{"formula": "Hf4Si4TaW3", "sg": "I-42m, no. 121", "case": "-2.25% (001) biaxial strain, out-of-plane dimension fixed", "xc": "MACE-MPA-0 (machine-learned potential)", "energy relative to the unstrained cell [meV/atom]": 26.05, "mean in-plane stress, positive in tension [GPa]": -11.13}
{"formula": "As3I4PTe4", "sg": "P3m1, no. 156", "case": "uniaxial strain ε = +2.4% along [1-100]", "xc": "PET-OMat-S+D3(BJ) (machine-learned potential)", "energy relative to the unstrained cell [meV/atom]": 2.777, "uniaxial stress, positive in tension [GPa]": 1.214}
{"formula": "15R-carborundum", "case": "+1.6% (11-20) biaxial strain, out-of-plane dimension fixed", "xc": "vdW-DF-C09", "energy relative to the unstrained cell [meV/atom]": 9.357, "mean in-plane stress, positive in tension [GPa]": 8.524}
{"formula": "BaYF5", "sg": "P4/mmm", "case": "-0.75% biaxial strain in the (001) plane", "xc": "r2SCAN", "energy relative to the unstrained cell [meV/atom]": 1.018, "mean in-plane stress, positive in tension [GPa]": -1.562}
{"formula": "ordered K0.5Na0.5Mg0.25Zn0.75P", "sg": "Fmm2, no. 42", "case": "uniaxial strain ε = +1% along [100]", "xc": "r2SCAN+D3(BJ)-ATM", "energy relative to the unstrained cell [meV/atom]": 0.540, "uniaxial stress, positive in tension [GPa]": 0.811}
{"formula": "K5H4F", "sg": "R-3m", "case": "+1.2% shear strain between [0001] and [11-20]", "xc": "PBEsol", "energy relative to the unstrained cell [meV/atom]": 0.128, "shear stress [GPa]": 0.162}
{"formula": "AlBiLiO6Sc", "sg": "R3, no. 146", "case": "uniaxial ε_[1-100] = +3%, ε_⊥ = 0", "xc": "AM05", "energy relative to the unstrained cell [meV/atom]": 6.732, "uniaxial stress, positive in tension [GPa]": 6.217}
{"formula": "LuTaO4", "sg": "P2/c", "case": "+1.6% uniaxial strain along [010]", "xc": "PBEsol", "energy relative to the unstrained cell [meV/atom]": 0.970, "uniaxial stress, positive in tension [GPa]": 1.519}